Crystal	Symmetry	Case	Functional	Remark	Result
Mn2Fe3	No. 69	biaxially strained by -3.6% in the (001) plane	PBEsol	-	cell parameter a 2.659 angstrom; lattice parameter b 3.760 angstrom; c-axis length 20.35 angstrom; crystallographic density D_x 9.053 g/cc; mean distance to the closest neighbouring atom 2.303 angstrom; shortest Fe–X distance (X in the first shell) 2.303 angstrom
layered LiTiO2	-	in the LiGaO2 lattice	PBEsol	-	theoretical band gap 0.00 eV
V3Mn3Sn2	No. 6	uniaxially strained by -2% along [010]	LDA	-	net magnetization 0.32 μ_B/atom
SnMn3O7	No. 11	-	PBE+U	-	net magnetization 0.94 μ_B/atom
Pt2Ni6GeSi7	No. 6	biaxially strained by -3% in the (001) plane	r2SCAN	-	density of electronic states g(E) within roughly 0.4 eV on either side of the Fermi level 0.316 states/eV per atom; ΔE vs. the undeformed cell 23.10 meV atom⁻¹; average in-plane stress (tensile positive) -9.609 GPa
cubic perovskite caesium calcium chloride	-	biaxially strained by -3% in the (110) plane	PBE	-	theoretical band gap 5.36 eV
perovskite barium zirconium trisulfide	-	biaxially strained by -3% in the (010) plane	PBE	-	atomic volume 24.4 Å3/atom
IrMoO5	No. 38	biaxially strained by -2.4% in the (001) plane	PBEsol	-	density of electronic states g(E) within roughly 0.2 eV on either side of the Fermi level 0.262 states/eV per atom; ΔE vs. the undeformed cell 29.88 meV atom⁻¹; average in-plane stress (tensile positive) -15.73 GPa
FeCo7	No. 123	uniaxially strained by -1% along [100]	PBEsol	-	density of electronic states g(E) within roughly 0.2 eV on either side of the Fermi level 1.113 states/eV per atom; spin polarization near the Fermi level -64.20 %; maximum atom-resolved spin moment 2.531 μB; ΔE vs. the undeformed cell 0.555 meV atom⁻¹; σ (uniaxial, tension positive) -1.550 GPa
SnGe4SeTe4	No. 160	-	rVV10	-	electron effective mass 0.24 m_0
PbSi11	Cm	-	r2SCAN	-	theoretical lowest direct bandgap 0.217 eV
TaSiC2	No. 186	-	r2SCAN	doubtful: it includes the strain energy of another functional's geometry	heat of formation -0.01 eV/atom